Simulation summary

Crystal, Space group, Functional, Result
monoclinic In₄HgTe₃, "P2/c, no. 13", anisotropic Eliashberg theory in r2SCAN, "Tc (anisotropic Eliashberg, r2SCAN) 2.2 K"
tetragonal InNi₂La₂, "P4/mbm, no. 127", r2SCAN meta-GGA, cell volume per atom 22.5 Å³/atom